[DFT-PBEsol] Rb2PdF6 [Fm-3m], (111) surface, 19.8 Å film: E_surf = 0.10 J/m2
[DFT-PBEsol] Y6In3O2 (1 0 1) [I4/mmm, tetragonal], t_film = 13.7 Å: E_surf = 1.05 J/m2
[hybrid DFT (HSE06)] ordered Sc0.5In0.5N (11-20) [P3m1, trigonal], t_film = 3.6 Å: E_surf = 1.42 J/m2
[DFT-PBEsol] Pd6AuIn8 (0001) [R-3, rhombohedral], t_film = 11.0 Å: E_surf = 0.96 J/m2
[HISS] SrAg2Te2 (10-11) [P-3m1, trigonal], t_film = 7.1 Å (remark: doubtful: it includes the strain energy of another functional's geometry): E_surf = 0.21 J/m2
[LAK] Na3Ca2BiO6 (0 0 1) [Fddd, orthorhombic], t_film = 5.0 Å (remark: doubtful: it includes the strain energy of another functional's geometry): E_surf = 1.16 J/m2
[PET-OMAD-S (machine-learned potential)] Au2Sn (1 0 0) [I4/mmm, tetragonal], t_film = 13.0 Å: E_surf = 0.83 J/m2
[MACE-MPA-0 (machine-learned potential)] Ga6Sn [P4/nbm], (100) surface, 8.6 Å film: E_surf = 0.47 J/m2
[DFT (LDA)] IrSnSe [P21/c], (010) surface, 9.5 Å film (remark: doubtful: it includes the strain energy of another functional's geometry): E_surf = 1.49 J/m2
[DFT (r2SCAN)] SrCaMgP2 (0 1 0) [Cmc21, orthorhombic], t_film = 8.2 Å: E_surf = 0.94 J/m2
[r2SCAN+rVV10] Ni5Si (10-10) [P-62m, hexagonal], t_film = 7.3 Å (remark: doubtful: it includes the strain energy of another functional's geometry): E_surf = 2.95 J/m2
[DFT (r2SCAN)] ordered Mg0.5Zn0.5La (1 1 0) [Fm-3m, cubic], t_film = 8.0 Å: E_surf = 0.78 J/m2
[hybrid DFT (HSE06)] Ti4MnRh3 (1 1 0) [P4/mmm, tetragonal], t_film = 10.5 Å (remark: doubtful: it includes the strain energy of another functional's geometry): E_surf = 2.23 J/m2
[hybrid DFT (HSE06)] HgAs2 [P-3m1], (10-11) surface, 13.9 Å film (remark: doubtful: it includes the strain energy of another functional's geometry): E_surf = 0.31 J/m2
[PBEsol+D3(BJ)] BaMgAg (1 0 0) [I4/mmm, tetragonal], t_film = 9.4 Å (remark: doubtful: it includes the strain energy of another functional's geometry): E_surf = 0.78 J/m2
[hybrid DFT (HSE06)] 2H delafossite AgAlO2 (10-10), t_film = 7.5 Å: E_surf = 0.83 J/m2
[DFT (r2SCAN)] WPt3 (1 0 0) [Pmmn, orthorhombic], t_film = 6.8 Å: E_surf = 2.05 J/m2
[DFT (r2SCAN)] Sr2SnS3 (1 1 0) [C2/c, monoclinic], t_film = 10.8 Å (remark: doubtful: it includes the strain energy of another functional's geometry): E_surf = 0.61 J/m2
[PET-MAD-S 1.6 (machine-learned potential)] PbSnS2 [Pmmn], (100) surface, 8.2 Å film: E_surf = 0.21 J/m2
[r2SCAN+rVV10] ScNiAl4 (1 1 0) [P21/m, monoclinic], t_film = 3.8 Å: E_surf = 1.84 J/m2
[WC] AlNbO4 (1 1 0) [C2/c, monoclinic], t_film = 8.6 Å (remark: doubtful: it includes the strain energy of another functional's geometry): E_surf = 1.78 J/m2
[WC] Hf2FeIn (1 1 0) [P4/mmm, tetragonal], t_film = 4.3 Å (remark: doubtful: it includes the strain energy of another functional's geometry): E_surf = 1.64 J/m2
[PET-OMat-S (machine-learned potential)] Ti4Pd4Zn (0 0 1) [I4/mmm, tetragonal], t_film = 3.8 Å: E_surf = 1.65 J/m2
[hybrid DFT (HSE06)] Mg4Sc5Rh [P4/mmm], (101) surface, 9.6 Å film (remark: doubtful: it includes the strain energy of another functional's geometry): E_surf = 1.27 J/m2
[DFT-PBEsol] Nb4GaSb2 (1 0 1) [I4/mcm, tetragonal], t_film = 8.9 Å: E_surf = 1.92 J/m2
[HISS] V5GaAl2 [I4/mmm], (100) surface, 3.7 Å film (remark: doubtful: it includes the strain energy of another functional's geometry): E_surf = 2.31 J/m2
[DFT (LDA)] RbInPo (0 0 1) [Cmcm, orthorhombic], t_film = 8.3 Å: E_surf = 0.39 J/m2
[DFT-PBEsol] Ti3MoNi2 [P4/mmm], (110) surface, 6.6 Å film: E_surf = 2.25 J/m2
[DFT-PBEsol] Tl2Cu2GeTe4 [Fmm2], (110) surface, 12.4 Å film: E_surf = 0.22 J/m2
[PET-OMat-S (machine-learned potential)] MgIrCoAl (1 1 0) [F-43m, cubic], t_film = 12.6 Å: E_surf = 1.72 J/m2
[r2SCAN+D4+SOC] BaSrBiAt (11-20) [R3m, rhombohedral], t_film = 10.0 Å (remark: doubtful: it includes the strain energy of another functional's geometry): E_surf = 0.54 J/m2
[hybrid DFT (HSE06)] hcp Sn (11-20) [P63/mmc, hexagonal], t_film = 6.7 Å (remark: doubtful: it includes the strain energy of another functional's geometry): E_surf = 0.22 J/m2; vs measured: Sn (phase not stated): mean surface energy = 0.68 J/m² (at melting point)